Co9O (space group P-3m1, No. 164) by DFT (PBE) -> largest atomic moment 1.79 μB, magnetisation 1.41 T, size of the spin polarisation at Fermi level 59 %, lead of parallel spins over the best other order 31 meV per magnetic atom
Hg3Al2Br8 (space group P-1, No. 2) by r²SCAN+D4 -> magnetic moment 0.0 μB/atom
ordered K0.5Na0.5CrTe2 (space group Imma, No. 74) by r2SCAN meta-GGA -> computed band gap 0.1 eV
CuMn2InTe4 (space group I-42m, No. 121), transition: Néel by r²SCAN+rVV10 fit to orders, mean field -> mean-field Néel temperature by the fit to orders 267 K
W5Mn2B13 (space group P-6m2, No. 187) by r2SCAN meta-GGA -> magnetic moment 0.0 μB/atom
Sr2PtO2 (space group I4/mmm, No. 139) by HSE06 hybrid DFT -> computed least direct gap 1.33 eV, density 7.77 g/cm³, energy above competing phases 85 meV/atom
Ba2BiInSe5 (space group Cmc21, No. 36) by DFT (PBE) -> density 5.82 g/cm³, energy above competing phases -24 meV/atom, cohesive energy 3.65 eV/atom [observed: density = 6.049 g/cm³ (single crystal, 293 K, X-ray density, single-crystal X-ray diffraction)]
Ba2HgGe (space group Fm-3m, No. 225) by r²SCAN+rVV10 -> formation energy -0.7 eV/atom
CaO2H2 (space group P63mc, No. 186) by the learned potential PET-MAD, at its own relaxed structure and not DFT's -> volume, as a learned potential alone relaxes it 9.91 Å³ per atom, formation energy, as a learned potential alone relaxes it -1.856 eV per atom, energy above rivals, as a learned potential alone relaxes it 166 meV per atom
AuTl2 (space group Pnma, No. 62) by r2SCAN meta-GGA -> density 12.51 g/cm³, cohesive energy 2.56 eV/atom, states at Fermi level 0.358 per eV per atom
ordered Na0.5Li2.5BN2 (space group P2/m, No. 10) by r2SCAN meta-GGA -> magnetic moment 0.0 μB/atom
MnFe2Ir2Pt (space group C2/m, No. 12) by r2SCAN meta-GGA -> magnetic moment 0.0 μB/atom